First-principles data

- mixed adlayer of H₂S, SH and H on sphalerite-structure ZnS(110), formed by adsorbing one molecule per top-layer Zn and dissociating a third of the molecules, band of the free S-H stretch of hydrogen-bonded SH2 bonded to Zn (mixed with the S-H stretch of SH bonded to Zn; one mode per cell), in-plane cell area of 1.2 nm²: r²SCAN+rVV10 (remark: not checked against measurements) surface-normal component of the infrared intensity per cell 0.0 km/mol
- argutite (GeO₂), (As_{Ge} + Si_{Ge}) complex, in the q = -1 charge state: DFT-r2SCAN q_Bader(O) averaged over 2 atoms 1.2 Å from the defect center -1.40 e, q_Bader(O) averaged over 2 atoms 2.3 Å from the defect center -1.38 e, q_Bader(O) averaged over 2 atoms 2.5 Å from the defect center -1.25 e, q_Bader(O) averaged over 2 atoms 3.0 Å from the defect center -1.41 e, q_Bader(O) averaged over 2 atoms 3.3 Å from the defect center -1.27 e, q_Bader(O) averaged over 2 atoms 3.6 Å from the defect center -1.29 e
- clean (111) surface of iridium, band of the bend of CH bonded to two C, Ir and Pt (mixed with the bend of CH bonded to two C and Pt; twist of CH2 bonded to C and Ir; the 2nd highest in wavenumber of 5 such; one mode per cell) at the reacting site after the step Pt(MeCp)Me3 → C9H15Pt* + H* (Pt(MeCp)Me3 dissociates at a C-H bond of the ring's methyl), in-plane cell area of 1.0 nm²: DFT-PBEsol (remark: not checked against measurements; the product may have lower forms) surface-normal component of the infrared intensity per cell 0.0 km/mol
- β-Si₃N₄(0001) with 6.0 NH₂/nm² and 6.0 NH/nm², band of the symmetric N-H stretch of hydrogen-bonded NH2 bonded to Si (mixed with the N-H stretch of weakly hydrogen-bonded NH bonded to two Si; one mode per cell) at the reacting site after the step N-H* + N-Hf(NH2)3* → (N)2Hf(NH2)2* + NH3 (earlier: HfCl4 binds at N-H and loses Cl as HCl, then NH3 replaces the grafted group's Cl with NH2, releasing HCl (three times)), in-plane cell area of 1.5 nm²: r²SCAN+rVV10 (remark: such values missed their lab check in r2SCAN+rVV10; the product may have lower forms; rough for a hydrogen-bonded group) anharmonicity-corrected wavenumber (Morse model) 3254 cm^-1
- single-layer α-In₂Se₃-structured Al₂S₂Se with atomic planes S/Al/S/Al/Se from the bottom up, polar phase with the 4-coordinated metal on the bottom, coherent switching at fixed cell from the state with the 4-fold metal below and 6-fold above, s: path length over all atoms: r²SCAN+rVV10 (remark: not checked against measurements) central-anion displacement above the metal mid-height at s = 0.33 Å 0.33 Å, central-anion displacement above the metal mid-height at s = 0.66 Å 0.30 Å, central-anion displacement above the metal mid-height at s = 1 Å 0.27 Å, central-anion displacement above the metal mid-height at s = 1.34 Å 0.21 Å, central-anion displacement above the metal mid-height at s = 1.67 Å 0.15 Å, central-anion displacement above the metal mid-height at s = 2.02 Å 0.07 Å
- monoclinic HfO₂ in P2₁/c, No. 14, (Si_{Hf} + W_{Hf}) complex, charge -1, spin 1/2, about C1 symmetry, nucleus: W with 7 O at 2.04 to 2.18 Å, part of the defect and with the most spin: DFT-HSE06 (remark: transition-metal guests' couplings missed their lab check; may be spin-contaminated; much of the isotropic part may be the PAW potential's error; the PAW potential made test molecules' isotropic parts too large; the orbital term is left out, and may be large; the isotropic part lacks core polarization; in a test radical the isotropic part was over 25% off the all-electron value) smallest-magnitude principal value of A(¹⁸³W) -324 MHz, ¹⁸³W hyperfine tensor principal value of intermediate magnitude -359 MHz, ¹⁸³W hyperfine coupling Azz (principal component with the largest absolute value) -397 MHz
- rock-salt MgO, Re_{Mg}, in the q = -1 charge state: DFT-r2SCAN (remark: such values missed their lab check, which had only other elements; the frozen core may make Mg's shifts 10 to 20% too large) initial-state Mg 2p BE shift vs. the perfect crystal (avg. of 9 atoms, 2.9 Å from defect center) -0.35 eV, initial-state Mg 2p BE shift vs. the perfect crystal (avg. of 6 atoms, 4.2 Å from defect center) -0.47 eV
- Cl-covered α-cristobalite SiO₂(101) (4.9 Cl atoms/nm²), recoil ejection of SiCl from the surface, SiCl launched as a whole along the outward normal, its Si having 3 bonds to surface O and lying 1.88 Å below the outermost atom, 1.63 nm² surface cell, T = 0 K: HSE06 on r²SCAN geometries (remark: not checked against measurements) unrelaxed binding energy of SiCl (cost of removal as a neutral unit, all atoms fixed) 15.65 eV
- Ru in P6₃/mmc, No. 194, nickel atoms randomly occupying ruthenium lattice sites, concentration of 12.0 per 100 host sites: DFT-PBEsol typical Ni–Ni nearest-neighbor distance 2.63 Å, typical separation of Ni from its nearest Ru neighbour 2.58 Å, typical Ru–Ru nearest-neighbor distance 2.60 Å
- decomposition of WOCl₄* to WCl₄* + O* over silicon-terminated tetragonal WSi₂(112) with preadsorbed chlorine (6.4 atoms/nm²), in-plane cell area 1.24 nm²: RPBE//rev-vdW-DF2 (remark: the layer has a lower arrangement that the search missed; the saddle has no imaginary mode on a rigid slab; the surface itself rearranges; the layer rearranges into a higher form than its reference, and a lower one may exist; may include a further rebuilding of the surface; the clean surface was searched harder than the layer; DFT didn't follow the whole path; the saddle is mainly another motion than the bond's breaking; it binds differently on the clean surface) transition-state energy relative to that on the clean surface, both referenced to the gas phase 3.03 eV
- Al(C2H5)2(hfac) adsorbed on Al/Cu-terminated θ-CuAl2(101), hfac: hexafluoroacetylacetonate: optB88-vdW//rev-vdW-DF2 (remark: the same calculation in rev-vdW-DF2 missed its lab check on binding energies) Gibbs adsorption energy within the harmonic approximation at 200 °C and 10 Pa -0.48 eV, Gibbs adsorption energy within the harmonic approximation at 300 °C and 10 Pa -0.15 eV, Gibbs adsorption energy within the harmonic approximation at 400 °C and 10 Pa 0.18 eV
- Nb in Im3̄m, No. 229, tensile axis ∥ [111], all other σij = 0: DFT-r2SCAN true stress at 25% elongation 23.0 GPa, true stress at 27.5% elongation 24.7 GPa